Formula & Symmetry & Case & Theory & Result \\
\hline
TlPbI$_3$ & No. 221 & - & PBEsol & electron band mass 0.16 m_e \\
Ta$_6$AlGeC$_4$ & No. 187 & - & rev-vdW-DF2 & near-Fermi-level density of states (DOS, window half-width ≈ 0.4 eV) 0.320 states/eV per atom \\
Li$_2$CuCl$_3$ & No. 164 & at p = 6 GPa & WC & volume per atom 14.7 Å³ per atom \\
WMoN$_2$ & No. 25 & applied [010]–[100] shear of +4.5% & PBEsol & near-Fermi-level density of states (DOS, window half-width ≈ 0.2 eV) 0.521 states/eV per atom; mean carrier speed at the Fermi energy 5.362 10⁵ m/s; E$_{strained}$ − E$_{unstrained}$ 8.512 meV per atom; stress in shear 5.774 GPa \\